First-principles data

r2SCAN meta-GGA run on RhNi4Cu15 (P4/mmm), iron on the nickel site (Fe_Ni) (site 2 of 2), doped with 25% iron finished: N(E) within ~0.4 eV of EF = 0.692 states/eV per atom, spin polarization ratio near the Fermi energy = -13.63 %, net μ_spin per cell = 3.132 μB, largest atomic spin magnetic moment = 3.128 μB
MVS run on Sc2IrInO8 (Cmmm), neutral iridium on the scandium site (Ir_Sc), 24 atoms per supercell finished: N(E) within ~0.4 eV of EF = 0.479 states/eV per atom